YHfZr2N4 (Cmmm); r²SCAN; heat of formation -1.9 eV/atom
Mg3AuAl4(HPO4)4(PO4)4·8H2O (P1); r²SCAN; heat of formation -2.0 eV/atom
K2Mo3O10 (C2/c); HSE; heat of formation -2.0 eV/atom
Ba4TeSCl4 (Pmn2_1), ISPIN = 1; r²SCAN; heat of formation -2.6 eV/atom
Hf24AlGe15 (Imm2); r²SCAN; heat of formation -0.7 eV/atom
SiPN3 (Cc); r²SCAN; heat of formation -0.8 eV/atom
InTaO3 (C2/m); HSE; heat of formation -2.3 eV/atom
Ti4MoIr3 (I4/mmm); r²SCAN; heat of formation -0.9 eV/atom
Pd7Ga3 (C2/m); r²SCAN; heat of formation -0.6 eV/atom
Sr3Cd4Sn4 (Immm); r²SCAN; heat of formation -0.5 eV/atom
GdCoGe2 (Cmcm); r²SCAN; heat of formation -0.5 eV/atom
Li2Cu3Si (R-3m); r²SCAN; heat of formation -0.2 eV/atom
LiRu8Si16 (C2/m), ISPIN = 1; r²SCAN; heat of formation -0.5 eV/atom
MgGeO3 (Pbca); r²SCAN; heat of formation -2.3 eV/atom [experiment: MgGeO3 (phase not stated): formation enthalpy = -1208.3 kJ/mol (298 K)]
Na2GeOS2 (Cmc2_1); r²SCAN; heat of formation -1.3 eV/atom
Sr24TaV15O64 (R3m); r²SCAN; heat of formation -3.1 eV/atom